Simulation summary

C substituting for N at the Pt(311)/GaN(10-10) interface, sheet concentration of 2.02×10¹⁴ atoms/cm² by HSE06 (remark: this method puts another site lower; an idealized interface; the same calculation in r2SCAN failed its lab check on Si and Ge) -> electron Schottky barrier height 2.14 eV, hole barrier height 1.05 eV
4H-SiC–a-Mg0.7La0.3O1.15 interface by r2SCAN with hybrid band edges (remark: a learned potential made the glass) -> valence band discontinuity ΔEv (positive if higher in 4H-SiC) 2.46 eV
In0.25Ga0.75N/GaN(0001) heterojunction with an interfacial Sb_N defect, sheet concentration of 0.71×10¹⁴ atoms/cm² by r2SCAN -> interface segregation energy with respect to a bulk-like site in GaN -0.84 eV, interface segregation energy with respect to a bulk-like site in In0.25Ga0.75N 0.00 eV
tetragonal TiAl(001) contact on bixbyite Lu2O3(100) by r2SCAN+rVV10 with HSE06 band edges (remark: this method failed a lab check: a barrier's change between two metals on one substrate) -> Schottky barrier Φn 2.15 eV, Schottky barrier Φp 3.56 eV
F-43m GaP(110) on P-4m2 Ga2AsP(100) [zincblende (110)] by r2SCAN+rVV10 (remark: not checked against measurements) -> valence band discontinuity ΔEv (positive if higher in GaP) -0.33 eV, conduction band discontinuity ΔEc (positive if higher in GaP) 0.06 eV
cubic Nb3Pt(100)/hexagonal YB2(10-11) interface by r2SCAN+rVV10 -> interfacial work of separation 3.50 J/m^2, shortest nearest-neighbor distance across the interface 2.11 Å, contact potential difference (CPD) 1.13 eV
interfacial antimony impurity on silicon lattice sites, epitaxial NiSi2(111) on Si(111), type B, sheet concentration of 1.95×10¹⁴ atoms/cm² by HSE06 (remark: a nearly equal site gives another shift; a lone dopant may differ; an idealized interface; the same calculation in r2SCAN failed its lab check) -> electron Schottky barrier height 0.51 eV, hole barrier height 0.64 eV
orthorhombic Ag2BaSnSe4(010)/cubic CdS(111)A interface by r2SCAN+rVV10 -> interfacial work of separation 0.71 J/m^2, shortest nearest-neighbor distance across the interface 2.54 Å, interfacial dipole 0.07 eV